First-principles data

formula & symmetry & system & functional & remark & top zone-centre optical mode [cm-1] \\
\hline
CsKH$_{2}$I$_{4}$ & I422 & under 2 GPa & HSE06 & without LO-TO splitting & 759 \\